DFT (r2SCAN) gives Ru2PdPt6Pb (space group I4/mmm) a volume of 15.6 Å³/atom.

r2SCAN+U predicts that AmCrBa2O6 (space group #225) has a volume of 14.1 Å³/atom.

DFT (r2SCAN) predicts that NiCoRbH6 (space group #74) has a volume of 8.6 Å³/atom.

DFT (r2SCAN) gives Hf3MgLiF15 (space group #6) (NM calculation) a volume of 16.1 Å³/atom.